Formula & Symmetry & System & Theory & Remark & Result \\
\hline
fluorine interstitial (F_i) in a-In-Ga-Zn-O with In:Ga:Zn = 2:1:1 & - & site where it relaxes to a fluoride ion in the -1 charge state, F coordinated to Ga (2.05 Å) and In (2.41 Å), Fermi level at the CBM, relative to ½F$_2$ & HSE06 hybrid DFT & a learned potential made the glass; not checked against measurements; one site in one model & formation energy (charge -1) -2.51 eV \\
4H-SiC & P63mc & Cr on Si's site, in its lowest form at each charge & HSE06 hybrid DFT & not checked against measurements & relaxation volume (charge 0) 2.9 Å³; slope of the formation energy with tensile biaxial strain in the (001) plane (charge 0) -88 meV/%; slope of the formation energy with tensile strain under uniaxial stress along [100] (charge 0) -35 meV/% \\
zinc-blende GeSi & F-43m & La on Ge's site, with the pure elements as reservoirs & rev-vdW-DF2 with HSE06 band edges & not converged with the cell's size; not checked against measurements & formation energy with Fermi level in mid gap 1.94 eV; most stable charge with Fermi level in mid gap -1 e \\
uncovered (111) face of copper & - & N atom (bonded to 2 H and N, and to Cu of the surface) of intact adsorbed Me2NNH2, at a coverage of 1.14/nm² & PBEsol ΔSCF on r2SCAN+rVV10 geometries & its lab check passed, but had no case like this & core-level N 1s binding energy (from the Fermi level, calibrated to one measured line) 400.73 eV \\